Mobile holes (h⁺) in SrSn3Se4 (Pm, No. 6) was studied in r²SCAN with spin–orbit coupling (remark: The undoped crystal's own electrons and holes change the coefficient by 10 μV/K or more up to 10¹⁸ per cm³ at 900 K, and the second set's often at heavier doping and lower temperature too. Those values hang on the gap, and on giving electrons and holes the same relaxation time. r2SCAN usually makes a gap too narrow. HSE06 gives these bands a gap of 0.83 eV), where its peak thermoelectric power factor per relaxation time at 300 K equals 4.2 ×10¹⁰ W/(m K² s), its peak thermoelectric power factor per relaxation time at 600 K equals 15 ×10¹⁰ W/(m K² s) and its peak thermoelectric power factor per relaxation time at 900 K equals 28 ×10¹⁰ W/(m K² s).
Within HSE06 with spin–orbit coupling, mobile holes (h⁺) in CaYBiSe4 (P2/m, No. 10) is found to have a peak thermoelectric power factor per relaxation time at 300 K of 23 ×10¹⁰ W/(m K² s), a peak thermoelectric power factor per relaxation time at 600 K of 48 ×10¹⁰ W/(m K² s) and a peak thermoelectric power factor per relaxation time at 900 K of 60 ×10¹⁰ W/(m K² s).
Within r²SCAN with spin–orbit coupling, electrons in the conduction band of AgBiMo4O14 (I4, No. 79) is found to have a peak thermoelectric power factor per relaxation time at 300 K of 6.5 ×10¹⁰ W/(m K² s), a peak thermoelectric power factor per relaxation time at 600 K of 9.9 ×10¹⁰ W/(m K² s) and a peak thermoelectric power factor per relaxation time at 900 K of 10 ×10¹⁰ W/(m K² s).
Electrons in BaTeO4 (P21/c) was studied in r²SCAN with spin–orbit coupling, where its peak thermoelectric power factor per relaxation time at 300 K equals 3.1 ×10¹⁰ W/(m K² s), its peak thermoelectric power factor per relaxation time at 600 K equals 8.1 ×10¹⁰ W/(m K² s) and its peak thermoelectric power factor per relaxation time at 900 K equals 13 ×10¹⁰ W/(m K² s).
Holes in CaTiWO6 (P-31c) was studied in HSE06 with spin–orbit coupling, where its peak thermoelectric power factor per relaxation time at 300 K equals 19 ×10¹⁰ W/(m K² s), its peak thermoelectric power factor per relaxation time at 600 K equals 27 ×10¹⁰ W/(m K² s) and its peak thermoelectric power factor per relaxation time at 900 K equals 30 ×10¹⁰ W/(m K² s).
Within r²SCAN with spin–orbit coupling, mobile holes (h⁺) in ZrVO4F (C2/m, No. 12) (remark: The holes are so heavy that they may hop rather than move in bands, which the calculation assumes) is found to have a peak thermoelectric power factor per relaxation time at 300 K of 11 ×10¹⁰ W/(m K² s), a peak thermoelectric power factor per relaxation time at 600 K of 9.8 ×10¹⁰ W/(m K² s) and a peak thermoelectric power factor per relaxation time at 900 K of 8.6 ×10¹⁰ W/(m K² s).
Electrons in the conduction band of Sr6GaN5 (P6_3/mcm, No. 193) was studied in HSE06 with spin–orbit coupling, where its peak thermoelectric power factor per relaxation time at 300 K equals 2.3 ×10¹⁰ W/(m K² s), its peak thermoelectric power factor per relaxation time at 600 K equals 6.7 ×10¹⁰ W/(m K² s) and its peak thermoelectric power factor per relaxation time at 900 K equals 12 ×10¹⁰ W/(m K² s).
Electrons in the conduction band of Ba4InTaO8 (Cmmm, No. 65) was studied in r²SCAN with spin–orbit coupling, where its peak thermoelectric power factor per relaxation time at 300 K equals 6.9 ×10¹⁰ W/(m K² s), its peak thermoelectric power factor per relaxation time at 600 K equals 20 ×10¹⁰ W/(m K² s) and its peak thermoelectric power factor per relaxation time at 900 K equals 30 ×10¹⁰ W/(m K² s).
Mobile holes (h⁺) in Sn3(PO4)F3 (R3, No. 146) was studied in r²SCAN with spin–orbit coupling, where its peak thermoelectric power factor per relaxation time at 300 K equals 21 ×10¹⁰ W/(m K² s), its peak thermoelectric power factor per relaxation time at 600 K equals 30 ×10¹⁰ W/(m K² s) and its peak thermoelectric power factor per relaxation time at 900 K equals 33 ×10¹⁰ W/(m K² s).
Within HSE06 with spin–orbit coupling, electrons in the conduction band of MgBe2S3 (Cc, No. 9) is found to have a maximum S²σ/τ at 300 K for abs(S) ≥ 100 μV/K of 2.7 ×10¹⁰ W/(m K² s) and a maximum S²σ/τ at 600 K for abs(S) ≥ 100 μV/K of 17 ×10¹⁰ W/(m K² s).
Holes in SnNb2O6 (R3) was studied in r²SCAN with spin–orbit coupling, where its peak thermoelectric power factor per relaxation time at 300 K equals 18 ×10¹⁰ W/(m K² s), its peak thermoelectric power factor per relaxation time at 600 K equals 15 ×10¹⁰ W/(m K² s) and its peak thermoelectric power factor per relaxation time at 900 K equals 13 ×10¹⁰ W/(m K² s).
Within HSE06 with spin–orbit coupling, electrons in the conduction band of orthorhombic potassium tetrathioantimonate is found to have a peak thermoelectric power factor per relaxation time at 300 K of 5.5 ×10¹⁰ W/(m K² s), a peak thermoelectric power factor per relaxation time at 600 K of 9.9 ×10¹⁰ W/(m K² s) and a peak thermoelectric power factor per relaxation time at 900 K of 9.9 ×10¹⁰ W/(m K² s).